First-principles data

formula & space group & case & functional & result \\
\hline
Zr3Ag5 & P4/mmm & (110) surface, 11.8 Å film & HSE06 hybrid DFT & vacuum work function 4.2 eV \\
trigonal potassium sodium titanium fluoride (KNaTiF$_{6}$) & P312, #149 & neutral K interstitial (K$_{\mathrm{i}}$), 27-atom cell, from the pure elements & r2SCAN meta-GGA & formation energy E$_{f}$ -1.4 eV \\
tetragonal Pt-Pd-In compound Pt$_{12}$PdIn$_{3}$ & P4/mmm, #123 & Cd incorporated on the In sublattice (Cd$_{\mathrm{In}}$) (site 1 of 2), 1 in 6 & r2SCAN meta-GGA & D(E) averaged from about 0.4 eV below to about 0.4 eV above E$_{F}$ 0.812 states/eV per atom \\
orthorhombic barium strontium rhodium oxide (BaSr$_{2}$RhO$_{5}$) & Immm, #71 & (0 1 0) surface plane, 5.9 Å film & GGA-PBEsol & surface energy γ 1.3 J/m^2 \\